PBEsol predicts that Ga3Al2P2Sb3 (space group #160) has a softest optical mode frequency at q = 0 (negative if unstable) of 34.71 cm⁻¹. PBEsol predicts that Tl2SCl4IBr (space group I4mm) (on the lattice of Cs2SCl4IBr) has a softest optical mode frequency at q = 0 (negative if unstable) of -38.06 cm⁻¹. MACE-MPA-0 (machine-learned potential) predicts that Hg2STe (space group R3m) has a softest optical mode frequency at q = 0 (negative if unstable) of 20.93 cm⁻¹. HSE06 predicts that LaAuSO2 (space group #4) (ε_biax = -2.4% in the (001) plane) has a softest optical mode frequency at q = 0 (negative if unstable) of 50.02 cm⁻¹. HSE06 predicts that Sn4S7Te (space group #160) has a softest optical mode frequency at q = 0 (negative if unstable) of 58.58 cm⁻¹. r2SCAN gives Cd2HgSTe2 (space group #44) a softest optical mode frequency at q = 0 (negative if unstable) of 18.13 cm⁻¹. PBEsol predicts that Zr2PdZn (space group #123) has a softest optical mode frequency at q = 0 (negative if unstable) of 86.78 cm⁻¹. rVV10 predicts that SnVS3Se (space group P3m1) has a softest optical mode frequency at q = 0 (negative if unstable) of -154.9 cm⁻¹.